HgSb2O6 (P-31m); HSEsol; formation energy per atom -1.2 eV atom⁻¹
Sr3(BO3)As (P6_3/mmc); r²SCAN; formation energy per atom -2.6 eV atom⁻¹
Cs3TiS3 (P-1); r²SCAN; formation energy per atom -1.5 eV atom⁻¹
LaAlF6 (R-3m); r²SCAN; formation energy per atom -4.1 eV atom⁻¹
Ba2SrLa5Ga12 (Pmm2); r2SCAN+rVV10; formation energy per atom -0.7 eV atom⁻¹
Mg8OsAu8Sn10 (I-4m2); PBEsol; formation energy per atom -0.4 eV atom⁻¹
Li4Fe3CrO8 (Pmma); r2SCAN+U; formation energy per atom -2.0 eV atom⁻¹
CsAuO (I4/mmm); r²SCAN; formation energy per atom -0.9 eV atom⁻¹
Ti16IrPt15Ge16 (I-43m); r²SCAN; formation energy per atom -1.0 eV atom⁻¹
TaRhTe2 (Pmna); rev-vdW-DF2; formation energy per atom -0.3 eV atom⁻¹
GaTiAsO6 (P321); HSE06; formation energy per atom -2.1 eV atom⁻¹
Li2Pd2B (P4/mbm); r²SCAN; formation energy per atom -0.4 eV atom⁻¹
CrTi4TaO12 (Cmmm); HSE06; formation energy per atom -3.0 eV atom⁻¹
Pd3AlTaSe4 (P-43m); r²SCAN; formation energy per atom -0.3 eV atom⁻¹
Mg2Ti3Se8 (P2_13); r2SCAN+rVV10; formation energy per atom -1.3 eV atom⁻¹
CrAlSi (Fdd2); r²SCAN; formation energy per atom -0.2 eV atom⁻¹
LiBS2 (I-42d); r²SCAN; formation energy per atom -0.9 eV atom⁻¹
Tb7As3Se6 (P-31m); r2SCAN+rVV10; formation energy per atom -2.1 eV atom⁻¹
Ba2Nd2Cd2H (I-4); PBEsol; formation energy per atom -0.3 eV atom⁻¹
TmCu3I3Cl3 (P-31m); r²SCAN; formation energy per atom -1.2 eV atom⁻¹
rock-salt TiN (Fm-3m); r2SCAN+rVV10; formation energy per atom -2.0 eV atom⁻¹; vs lab value: formation enthalpy = -336 kJ/mol, or -1.74 eV/atom (NaCl type, 298 K)
ZnSc4Hf(AsO4)6 (Imm2); r²SCAN; formation energy per atom -2.3 eV atom⁻¹
AlRhF6 (R-3); r²SCAN; formation energy per atom -2.8 eV atom⁻¹
Na2CrO4 (R-3); r2SCAN+U; formation energy per atom -2.0 eV atom⁻¹; vs lab value: Na2CrO4 (Cmcm): formation enthalpy = -1342.2 kJ/mol (298 K)